Calculated properties

At the r²SCAN+rVV10 level, the 121Sb Mössbauer spectrum of LaSb2P (Pm) shows a mean isomer shift against InSb of -1.24 mm/s. According to r²SCAN+rVV10, the 121Sb Mössbauer spectrum of BaLaSb2S6 (P21/c, No. 14) has a mean isomer shift against InSb of -5.44 mm/s. According to r²SCAN+rVV10, the 121Sb Mössbauer spectrum of Ba2PtAu3Sb4 (P-4m2, No. 115) has a mean isomer shift against InSb of -0.65 mm/s. At the r²SCAN+rVV10 level, the 121Sb Mössbauer spectrum of Ca3Al2Sb4 (C2/c, No. 15) shows a mean isomer shift against InSb of 1.23 mm/s. At the r²SCAN+rVV10 level, the 121Sb Mössbauer spectrum of Ca2SnSb4 (P-4m2) shows a mean isomer shift against InSb of -0.78 mm/s. According to r2SCAN meta-GGA, the 121Sb Mössbauer spectrum of La2Ir3AuSb4 (P-4m2, No. 115) has a mean isomer shift against InSb of 1.99 mm/s. According to r²SCAN+rVV10, the 121Sb Mössbauer spectrum of Sr2CuAu3Sb4 (P-4m2) has a mean isomer shift against InSb of -0.53 mm/s. According to r2SCAN meta-GGA, the 121Sb Mössbauer spectrum of La2ScRh3Sb4 (P-4m2, No. 115) has a mean isomer shift against InSb of 1.64 mm/s.